First-principles data

scheelite-type BaWO4 (space group I41/a), at 4.5 GPa
functional: optB88-vdW
calculated band gap: 4.73 eV

ordered NaSn<sub>0.5</sub>Ge<sub>0.5</sub>Cl<sub>3</sub> (space group #146), -0.5% axial strain in the [1-100] direction
functional: GLLB-SC
calculated smallest direct gap: 5.862 eV

Pb<sub>4</sub>SSnTe<sub>4</sub> (space group #166), +2% (10-10) biaxial strain, out-of-plane dimension fixed
functional: HSE06
mean distance to the nearest neighbour: 3.170 Å
shortest distance from S to its first shell of neighbours: 3.032 Å
longest distance from S to its first shell of neighbours: 3.109 Å

CuO (space group F-43m), -2.4% uniaxial strain along [110]
functional: HISS
remark: doubtful: the cells may differ in a second way, such as a distortion that only some of them made, so their differences needn't come from the stated change
lowest optical phonon at the zone centre (negative if imaginary): -42.66 cm⁻¹

ordered Na<sub>0.5</sub>Li<sub>1.5</sub>BeS<sub>2</sub> (space group #8), 8 GPa
functional: PBEsol
remark: without LO-TO splitting
top optical phonon: 666 cm⁻¹

Br<sub>2</sub>NbTe<sub>2</sub> (space group #2), same cell size and shape as NbSe<sub>2</sub>Br<sub>2</sub>
functional: SevenNet-l3i5+D3(BJ) (machine-learned potential)
lowest optical phonon at the zone centre (negative if imaginary): 56.57 cm⁻¹

BRu<sub>6</sub>Ti<sub>2</sub> (space group #225)
functional: rVV10
energy of formation: -0.29 eV per atom

IPb<sub>2</sub>Sb (space group #166)
functional: PET-OMAD-S (machine-learned potential)
shear modulus (Hill average): 13.23 GPa
Young's modulus (Hill average): 35.06 GPa
elastic constant C11: 50.49 GPa
elastic constant C12: 18.99 GPa
elastic constant C13: 29.45 GPa
elastic constant C33: 45.01 GPa

Hf<sub>2</sub>N<sub>4</sub>NbTi (space group #10)
functional: PBEsol
remark: without LO-TO splitting
top optical phonon: 576 cm⁻¹

CaH<sub>4</sub>Pt (space group #71)
functional: LDA
energy of formation: -0.62 eV per atom

BPt<sub>2</sub> (space group #58)
functional: SCAN+rVV10
energy of formation: -0.31 eV per atom

CuSn<sub>2</sub>Ti<sub>6</sub> (space group #189)
functional: r2SCAN+SOC
energy of formation: -0.25 eV per atom

ordered Rb<sub>0.5</sub>K<sub>0.5</sub>CaSb (space group #99)
functional: r2SCAN
mean electron mass: 0.69 electron masses

AgCuGe<sub>4</sub>P<sub>6</sub> (space group #8)
functional: PBEsol
volume: 19.8 Å³ per atom

hexagonal WSi2 (space group P6222), +1% biaxial strain in the (10-10) plane
functional: B3PW91
calculated smallest direct gap: 1.498 eV

Br<sub>6</sub>IrLiRb<sub>2</sub> (space group #164)
functional: r2SCAN
volume: 30.5 Å³ per atom

Cd6S3Se2Te (space group P31m)
functional: r2SCAN
energy of formation: -0.74 eV per atom

GeSSe (space group #24)
functional: PBEsol
remark: without LO-TO splitting
top optical phonon: 377 cm⁻¹

HgI<sub>2</sub>O<sub>2</sub>Pb<sub>2</sub> (space group #12)
functional: r2SCAN+rVV10
energy of formation: -1.03 eV per atom

Mn<sub>2</sub>PdSc<sub>3</sub> (space group #123)
functional: SevenNet-0 (machine-learned potential)
remark: doubtful: it relaxed to a cell whose proportions differ from the given one's by over 8%; without LO-TO splitting
top optical phonon: 210 cm⁻¹

HfSe<sub>2</sub>Te<sub>2</sub>W (space group #187)
functional: HSE06
density of states within about 0.2 eV of the Fermi level: 0.202 states/eV per atom

NbZn<sub>2</sub> (space group #139)
functional: rev-vdW-DF2
density of states within about 0.2 eV of the Fermi level: 0.312 states/eV per atom
mean Fermi velocity: 6.553 10⁵ m/s

Mg4Pt3AuGa2 (space group C2)
functional: optB86b-vdW
calculated band gap: 0.00 eV

CaLaPt2As2 (space group P-3m1)
functional: PBEsol
volume: 21.4 Å³ per atom